| Compound | Symmetry | Case | Method | Remark | Result |
|---|---|---|---|---|---|
| orthorhombic YRhSi | Pnma, No. 62 | r2SCAN structure, axes b < a < c | HSE06 + Boltzmann transport with a constant relaxation time | the same calculation in r2SCAN missed its lab check on Hall coefficients for a constant mean free path | ordinary weak-field Hall coefficient at 295 K (negative if electron-like) (field along a) 2.33 ×10⁻¹⁰ m³/C; ordinary weak-field Hall coefficient at 295 K (negative if electron-like) (field along b) 2.58 ×10⁻¹⁰ m³/C; ordinary weak-field Hall coefficient at 295 K (negative if electron-like) (field along c) -3.27 ×10⁻¹⁰ m³/C; ordinary weak-field Hall coefficient at 295 K (negative if electron-like) (averaged over directions) 0.547 ×10⁻¹⁰ m³/C |
| reaction Ti(CH3)2Cp2* → Ti(CH3)Cp2* + CH3* on Al-terminated Al3Ti(110) | - | - | rev-vdW-DF2 | this method puts whole depositions too far uphill | reaction energy (each species adsorbed separately) -0.39 eV |
| α-cristobalite SiO2(101) with 4.9 single silanols per nm² | - | reaction O-SiMe3* + AlCl3 → O-AlCl2* + SiMe3Cl (inhibitor's displacement; following O-H* + SiMe3(NMe2) → O-SiMe3* + HNMe2; the grafted Si is bonded to one O of the surface), 1.63 nm² cell | ωB97M-V//r2SCAN+rVV10 | not checked against measurements; other bonds change too | reaction energy (from the separated reactants to the separated products) -0.81 eV; reaction energy (from the separated reactants to the adsorbed products, before desorption) -1.43 eV; desorption energy of the gaseous product 0.62 eV |
| amorphous indium gallium oxide (In:Ga = 1:5 in atomic ratio) with interstitial fluorine | - | at a site where it rests at charge -1 as a fluoride ion, with F bonded to Ga at 1.95 Å, In at 2.16 Å, Fermi level at the conduction band minimum, against ½F2 | r2SCAN meta-GGA | a learned potential made the glass; not checked against measurements; one site in one model | formation energy (charge -1) -3.79 eV |
| *BHCl → *BCl + *H over Ru(0001) | - | - | harmonic transition-state theory on optB88-vdW//rev-vdW-DF2 | the same calculation in rev-vdW-DF2 missed its lab check on barriers | log10 of the backward rate constant in s⁻¹ (300 °C, per site at unit coverages) 10.0 |
| initially bare Cu(111), after adding 9.1 Cl per nm² | - | one impact of a neutral 50 eV Ar atom, incident along the normal, aimed at a point 0.1 Å from the middle of the widest gap between the top atoms, on a line that passes 0.09 Å from Cu 0.5 Å below the top and 1.39 Å from Cu 2.5 Å below the top, slab at 0 K, at the moment of the greatest force on the projectile | PBEsol on r2SCAN geometries | not checked against measurements; the pseudopotentials make the closest collision's repulsion too high; one trajectory, not a mean | potential energy (relative to the slab at rest and the projectile far away) 31.44 eV |
| wurtzite Al0.75Sc0.25N with Ca on 2.08% of the cation sites and Si on 2.08% of the cation sites | - | stress-free, one quasi-random Al34Sc12SiCaN48 cell | HSE06 hybrid DFT | - | static permittivity perpendicular to c (at fixed strain) 9.02; static permittivity along c (at fixed strain) 11.91 |
| gas-phase reaction GeHMe3 → GeMe3 + H | - | - | a collision-limit estimate on ωB97M-V//PBE0-D3(BJ) | not checked against measurements | log10 of an upper bound on the high-pressure rate constant in s⁻¹ (200 °C) -22.4; log10 of an upper bound on the high-pressure rate constant in s⁻¹ (300 °C) -15.5; log10 of an upper bound on the high-pressure rate constant in s⁻¹ (400 °C) -10.7 |
| wurtzite Al0.75Sc0.25N with O on 6.25% of the anion sites and compensating vacancies on 2.08% of the cation sites | - | (0001) film at +3% biaxial strain, one quasi-random Al35Sc12N45O3 cell, single domain | r2SCAN meta-GGA | not checked against measurements | piezoelectric constant e33 2.78 C/m²; piezoelectric constant e31 -0.49 C/m²; piezoelectric constant e15 -0.07 C/m²; piezoelectric constant e31,f of a clamped film -2.22 C/m² |
| 4H-silicon carbide | P6_3mc, No. 186 | vanadium incorporated on the silicon sublattice, 4H polytype, quasi-cubic (k) Si site, charge +1, no free-carrier scattering, 1e20 defects/cm³, averaged over directions | HSE06 (partly with r2SCAN force constants) + T-matrix and Boltzmann transport | the same calculation in r2SCAN missed its lab check on dopants that give free carriers; the defect's scattering is probably a little low; from a small supercell, whose images affect the defect strongly | lattice thermal conductivity at 200 K 472 W/(m K); lattice thermal conductivity at 400 K 189 W/(m K); lattice thermal conductivity at 600 K 124 W/(m K) |
| gas-phase dissociation AlH(nBu) → Al(nBu) + H | - | - | ωB97M-V//ωB97X-D3(BJ) | not checked against measurements | bond dissociation energy at 0 K 1.91 eV |
| orthorhombic LuAl | Pbcm, No. 57 | r2SCAN structure, axes c < a < b | DFT (PBEsol) | - | mean Fermi velocity 2.78 ×10⁵ m/s |
| amorphous ternary oxide containing indium and gallium in a mole ratio of 3 to 1 | - | O atom (bonded to 3 In and 1 Ga at 1.87 to 2.21 Å), defect-free, quenched sample 4 | HSE06 on r2SCAN geometries | such values missed their lab check; a learned potential made the glass; the sign means little, as η is near 1 | quadrupole coupling C_Q of ¹⁷O 2.76 MHz |
| O vacancy near the interface in HfO2/SiO2/Si(110) | - | 2.2 Å into the amorphous SiO2 from interface 2, the first interface of SiO2 with HfO2, at a site bonded to 1 Hf + 1 Si | HSE06 hybrid DFT | one site in one model; this method missed its lab check | effective correlation energy U (charge +1) 0.35 eV |
| beta-gallium oxide | - | gallium monovacancy (V_Ga), on the Ga site with 4 O neighbours at a mean 1.84 Å, net spin 2 μB at charge +1 and 1 μB at charge 0 | HSE06 + one-dimensional multiphonon theory | the same atoms are lower as another defect; one charge is never the lowest (negative U); the host also self-traps holes; from an extrapolated curve; such values missed their lab check badly, and real capture can be far faster | direct multiphonon capture cross-section at 300 K (hole capture at charge 0) 6.2e-16 cm²; direct multiphonon capture cross-section at 150 K (hole capture at charge 0) 6.9e-16 cm²; direct multiphonon capture cross-section at 450 K (hole capture at charge 0) 5.8e-16 cm²; direct multiphonon capture coefficient at 300 K (hole capture at charge 0) 3.7e-09 cm³/s; activation energy of the capture cross-section near 300 K (hole capture at charge 0) 0.00 eV |
| H-free amorphous silicon oxycarbide with 9 at.% C (Si42C10O64 model) | - | one H2O molecule, at one cell's bottleneck, in a ring of 7 Si, 2 C and 5 O atoms, centred 1.54 Å from the nearest atom of the undisturbed glass, closest contact H to O 1.69 Å | transition-state theory on r2SCAN+rVV10 | not checked against measurements; the glass is a bond-switching model; may hold only below about 10^1 Pa; for the intact gas, which may also react with the glass; uncertain by an order of magnitude or more; a real film may be far more permeable | log10 of the permeability in mol/(m s Pa) (that cell's, dilute gas, 25 °C) -30.1 |
| first intermediate in the aqueous cleavage of the W-O bond of WO2(OH)-OWO2OH (a cluster model of WO3) by acetic acid | - | 3 further explicit waters, etchant at 1 mol/L, a path on which the metal first binds the new group; at this point: with the bond whole and a new group other than water on the metal | B3LYP-D4/C-PCM | - | W-O distance (bond to the leaving group) 1.982 Å |
| H3O⁺-promoted hydrolysis of the Si–N bond of the Si3N4 model cluster Si(OH)3-NH2 in water | - | 3 further explicit waters, etchant at 1 mol/L, associative path | PBE0-D3(BJ)/SMD//B3LYP-D4 | this method missed its lab check; the change with temperature is unreliable; ωB97M-V's Si-N barriers are far below those from measured etch rates | log10 of the Eyring rate per bond in s⁻¹ (80 °C, 1 mol/L of etchant) 8.4; log10 of the Eyring rate per bond in s⁻¹ (160 °C, 1 mol/L of etchant) 7.7 |
| InGaZnO4:Ta (R3m, 25% substitution on the In site, [Ta] = 3.1×10²¹ cm⁻³) | - | crystal with Ga and Zn in separate layers, periodic array of neutral dopants, at the undoped r2SCAN lattice, no spin-orbit coupling | LAK on r2SCAN geometries | not checked against measurements | Fermi level above the conduction band edge (undoped host with as many electrons in jellium) 1.961 eV |
| gas-phase dissociative attachment (e + NiCl(NH2) → NH2⁻ + NiCl) | - | - | r2SCAN-D4//ωB97X-D3(BJ) | not checked against measurements | thermochemical threshold energy at 0 K 2.90 eV |
| wurtzite AlN co-doped with Mg (25% of cation sites) and Mo (8.33% of cation sites) | - | stress-free, one quasi-random Al32Mg12Mo4N48 cell, lowest unconstrained path found for polarization reversal in 48 formula units | r2SCAN+rVV10 | not checked against measurements; may be too low | switching barrier 78.8 meV per formula unit |
| H-terminated Ge(110) except at the reaction site | - | reaction SnH3* → SnH* + H2(g) (elimination from an adsorbed fragment; the group's H leaves with one of its own H atoms) at two bonded surface atoms (Ge-SnH3 and Ge-H), 1.36 nm² cell | ωB97M-V//r2SCAN+rVV10 | not checked against measurements; a higher saddle may lie on the way; the surface rearranged as it relaxed | activation barrier 1.68 eV; reverse barrier (from the adsorbed products) 1.09 eV |
| amorphous In-Ga-Zn-O (In:Ga:Zn = 1:1:2) | - | O atom (bonded to 2 Ga and 1 Zn; 3.23 Å from the defect) at interstitial H (charge +1; as a hydroxyl; nearest metals Ga at 2.5 Å, Zn at 2.6 Å, Zn at 2.6 Å, Ga at 2.7 Å and In at 2.7 Å) | LAK on r2SCAN geometries | such values missed their lab check; a learned potential made the glass | quadrupole coupling C_Q of ¹⁷O 4.29 MHz |
| polar Pca2₁ Hf0.5Zr0.5O2 containing Sc on 6.25% of cation sites together with compensating O-site vacancies on 1.56% of O sites | - | (111) film at 0% biaxial strain, one quasi-random Hf15Zr15Sc2O63 cell, uniform polarization reversal through the tetragonal structure | DFT-LDA | the same calculation in r2SCAN+rVV10 missed its lab check; real films switch at far lower fields | intrinsic coercive field from the path's steepest slope (forward) 11.1 MV/cm; intrinsic coercive field from the path's steepest slope (backward) 10.8 MV/cm |
| amorphous In-Ga-Zn oxide (In:Ga:Zn = 5:1:6) | - | Zn atom (bonded to 4 O; 3.84 Å from the defect) at an O vacancy holding one H (charge +1; as H on metal; the missing O was bonded to 3 In; nearest metals In at 2.1 Å, In at 2.3 Å, In at 2.6 Å, In at 2.9 Å and In at 3.3 Å) | r2SCAN meta-GGA | such values missed their lab check; a learned potential made the glass | quadrupole coupling C_Q of ⁶⁷Zn 16.3 MHz; field-gradient asymmetry η 0.75 |
| Y_Hf + V_O complex at the (010)-plane 180° domain wall in Pca2₁ orthorhombic HfO2 | - | with the tetragonal pattern reversed and the polar layers in register, which is locally Pbca, charge +1, defect at (0, 0, 0) and (-0.25, -0.25, -0.25) of the non-polar parent's cell, 3-fold O site, one defect per 53 Å² of wall, wall moving with oxygen crossing the cation plane | r2SCAN on r2SCAN+rVV10 geometries | not checked against measurements; a well on the path isn't counted; uncorrected for its images' field, which can attract the wall | highest overall climb for the wall to pass the defect (easier direction) 0.970 eV; highest overall climb for the wall to pass the defect (harder direction) 1.607 eV |
| OH-terminated amorphous TiO2 (4.1 OH nm⁻²) | - | reaction HfCp(OMe)3 → Hf(C5H5)(OMe)2* + OMe* (HfCp(OMe)3 = (cyclopentadienyl)trimethoxohafnium), 1.46 nm² cell | r2SCAN+rVV10 | one patch of a glass that a learned potential made; the saddle may be that of another motion | Bader charge of the reacting Ti atom at the transition state 2.34 e; Bader charge of the reacting Hf atom at the transition state 2.55 e |
| silicon | - | lattice vacancy (V_Si), in its lowest form at each charge | HSE06 hybrid DFT | a charge isn't stable at this strain | transition level above the valence band top at a hydrostatic volume change of -1.5% (+2/+1) 0.027 eV; transition level above the valence band top at -1% strain under uniaxial stress along [110] in the most favourable orientation (+2/+1) -0.104 eV |
| reaction AlH(Cp)* → Al(Cp)* + H* on Al/Ir-terminated IrAl(110) | - | - | RPBE//rev-vdW-DF2 | this method puts whole depositions too far uphill | reaction energy (each species adsorbed separately) -1.06 eV |
| aqueous acid attack by H3O⁺ on cluster-modeled SnO2 (Sn(OH)3-OSn(OH)3) with hydrolytic Sn-O bond rupture | - | 3 further explicit waters, etchant at 1 mol/L, hydrolysis | PBE0-D3(BJ)/SMD//B3LYP-D4 | this method missed its lab check; the change with temperature is unreliable; the metal has fewer neighbors than in many solids, so may react far more easily than its film; the metal may hold too few waters; ωB97M-V's barriers on metals are below measured ones; forms with a further bridge, which can be much lower, were left out | log10 of the Eyring rate per bond in s⁻¹ (80 °C, 1 mol/L of etchant) 6.4; log10 of the Eyring rate per bond in s⁻¹ (160 °C, 1 mol/L of etchant) 7.5 |
| amorphous ternary oxide containing indium and zinc in a mole ratio of 2 to 1 | - | 96 O atoms, defect-free, quenched sample 1 | r2SCAN meta-GGA | such values missed their lab check; a learned potential made the glass | mean size of the quadrupole coupling C_Q of ¹⁷O (over all) 2.73 MHz; mean size of the quadrupole coupling C_Q of ¹⁷O (over the 24 bonded to 3 metals) 4.34 MHz; mean size of the quadrupole coupling C_Q of ¹⁷O (over the 67 bonded to 4 metals) 2.24 MHz; mean size of the quadrupole coupling C_Q of ¹⁷O (over the 5 bonded to 5 metals) 1.56 MHz |
| β-silicon nitride | - | carbon-oxygen pair (C_N–O_N), charge 0, Cs symmetry, local vibrational mode: the only one, mainly a stretch of Si-C | r2SCAN meta-GGA | - | share of the mode's kinetic energy (on the defect's C) 0.76; share of the mode's kinetic energy (on a Si 1.71 Å from the defect's C) 0.12; share of the mode's kinetic energy (on a Si 1.75 Å from the defect's C) 0.02; angle of the motion from the c axis (for the defect's C) 89 degrees |